First-principles data

DFT-r2SCAN run on Y₂Pd₄P₃ in I4̄m2 finished: shear modulus G = 35 GPa, tensile modulus = 97 GPa
DFT-r2SCAN run on A15 Zr₃Au in Pm3̄n finished: shear modulus G = 56 GPa, tensile modulus = 145 GPa